Simulation summary

When Sr6Pd2Cu (space group C2/m) is calculated with r2SCAN+rVV10 (remark: metallic, and in good metals electrons carry most of the heat), the B/G is 2.23, the speed of longitudinal sound waves is 2.79 km/s, the sound velocity vT (shear mode) is 1.48 km/s, the mean sound speed is 1.65 km/s, the Debye temperature θD is 145 K and the lower limit of lattice thermal conductivity is 0.28 W/mK.
We ran r2SCAN+rVV10 on GeS (germanium monosulfide) (space group P6_3mc) and found that its magnitude of the S quadrupole coupling constant is 5.89 MHz and its highest-frequency S NQR line is 2.95 MHz.